First-principles data

Q: What does transition-state theory on r2SCAN+rVV10 (no better than guessing on published processes) give for the initial uptake of tetrakis(tert-butoxo)hafnium after the inhibitor acetylacetone (enol) (100 Pa; a full layer wherever it stays) on bare Cu(111) vs. amorphous Si<sub>3</sub>N<sub>4</sub> (4.3 nm⁻² NH<sub>2</sub>, 4.3 nm⁻² NH) (precursor partial pressure 10 Pa) (remark: this method missed its lab check on sticking probabilities; first steps on ideal surfaces, not a film's selectivity; one patch of a glass that a learned potential made; the slab has a lower form; this approach missed its lab check on selectivity; uptake on Cu(111) may be too high)?
A: The log10 of the uptake rate on Cu(111) over that on Si3N4 (150 °C) is -16.1, the log10 of the uptake rate on Cu(111) over that on Si3N4 (250 °C) is -13.5 and the log10 of the uptake rate on Cu(111) over that on Si3N4 (350 °C) is -11.1.